Computed values

When Ba<sub>2</sub>AuP in R3m is calculated with DFT (r2SCAN), the electron band mass is 0.44 m_0.
We ran DFT (r2SCAN) on ordered Mg<sub>0.25</sub>Zn<sub>0.75</sub>S<sub>0.25</sub>Te<sub>0.75</sub> in Amm2 and found that its electron band mass is 0.15 m_0.
When Ba<sub>2</sub>MgO<sub>3</sub> in Immm is calculated with mBJ, the electron band mass is 0.60 m_0.
We ran DFT (r2SCAN) on NaAg<sub>4</sub>Cl<sub>5</sub> in I4/mmm and found that its electron band mass is 0.31 m_0.
When ordered In<sub>0.6</sub>Ga<sub>0.4</sub>As in Imm2 is calculated with DFT (r2SCAN) (remark: doubtful: the gap is so narrow that the bands may be inverted), the electron band mass is 0.02 m_0. When In0.6Ga0.4As (alloy, F-43m) is measured, the electron mass is 0.038 m_e (300 K, n-type, n = 1e18 to 1e19 cm-3, infrared reflectivity).
When ordered CsZnAs<sub>0.75</sub>P<sub>0.25</sub> in Imm2 is calculated with DFT (r2SCAN) (remark: doubtful), the electron band mass is 0.38 m_0.
When CdAsS2Br in C2/m is calculated with r²SCAN+D4, the electron band mass is 0.39 m_0.
We ran MS0 on MgGeO<sub>3</sub> in R32 and found that its electron band mass is 0.32 m_0.
We ran DFT (r2SCAN) on InAlO<sub>3</sub> in R-3 and found that its electron band mass is 0.30 m_0.
When ordered Mg<sub>0.2</sub>Cd<sub>0.4</sub>Zn<sub>0.4</sub>Te in R3m is calculated with DFT (PBEsol), the electron band mass is 0.08 m_0.
We ran TASK on Mg2LaAgF8 in I4/mmm and found that its electron band mass is 0.75 m_0.
When OsSb<sub>4</sub> in C222<sub>1</sub> is calculated with TASK, the electron band mass is 0.57 m_0.
We ran DFT (r2SCAN) on ordered Sc<sub>0.25</sub>Ga<sub>0.25</sub>Al<sub>0.5</sub>N in Pmm2 and found that its electron band mass is 0.54 m_0.
When RbKAuP in P21/m is calculated with DFT (r2SCAN), the electron band mass is 0.33 m_0.
When Al<sub>3</sub>As<sub>2</sub>Sb in P3m1 is calculated with DFT (PBEsol), the electron band mass is 0.19 m_0.
When Ag<sub>2</sub>LiSbTe<sub>4</sub> in I-42m is calculated with hybrid DFT (HSE06) (remark: doubtful), the electron band mass is 0.15 m_0.
When Mg<sub>2</sub>LiTlSe<sub>4</sub> in Cm is calculated with mTASK, the electron band mass is 0.24 m_0.
When NaInSnF6 in P312 is calculated with DFT (LDA), the electron band mass is 0.62 m_0.
We ran AM05 on LiLa<sub>2</sub>AuO<sub>2</sub>Se<sub>2</sub> in P-4m2 and found that its electron band mass is 0.24 m_0.
When ZnSiO<sub>3</sub> in C2/m is calculated with DFT (PBEsol), the electron band mass is 0.33 m_0.
We ran DFT (LDA) on Cd<sub>5</sub>BeS<sub>4</sub>Se<sub>2</sub> in Pmm2 and found that its electron band mass is 0.12 m_0.
We ran DFT (r2SCAN) on ScBiO4 in C2/c and found that its electron band mass is 0.39 m_0.
When Au₂GeS₄Zn in No. 121 is calculated with hybrid DFT (HSE06), the electron band mass is 0.12 m_0.
When InGa<sub>2</sub>Al<sub>3</sub>Sb<sub>6</sub> in Pmm2 is calculated with DFT (r2SCAN) (remark: doubtful), the electron band mass is 0.15 m_0.
We ran r²SCAN+rVV10 on CaNaSCl in R3m and found that its electron band mass is 0.40 m_0.
We ran hybrid DFT (HSE06) on Ba<sub>4</sub>Tl<sub>3</sub>InBi<sub>4</sub> in Cm (remark: doubtful) and found that its electron band mass is 0.25 m_0.
We ran HSE06+D3(BJ) on BaSeSO6 in R3 and found that its electron band mass is 1.61 m_0.
We ran DFT (PBEsol) on ordered Rb<sub>2</sub>NaAs<sub>0.5</sub>P<sub>0.5</sub> in P-6m2 (remark: doubtful: the gap is so narrow that the bands may be inverted) and found that its electron band mass is 0.10 m_0.
When Ba<sub>3</sub>Sb<sub>2</sub>S<sub>4</sub>Te<sub>2</sub> in R-3m is calculated with hybrid DFT (HSE06), the electron band mass is 0.23 m_0.
We ran HLE17 on Cd3Zn2S3Se2 in R3m and found that its electron band mass is 0.19 m_0.
We ran r²SCAN+rVV10 on ordered FrRb<sub>1.5</sub>K<sub>0.5</sub>H<sub>3</sub> in Cm (remark: doubtful) and found that its electron band mass is 0.44 m_0.
We ran hybrid DFT (HSE06) on LuTaN2O in Pmc21 and found that its electron band mass is 0.61 m_0.